{"compound": "H solute at the Σ9 (221)[1-10] STGB in fcc Rh", "system": "segregant areal density 1.15 nm^-2", "method": "r2SCAN meta-GGA", "remark": "this method missed its lab check", "segregation energy from its most stable site in bulk Rh (negative if bound) (most stable site) [eV]": -0.34}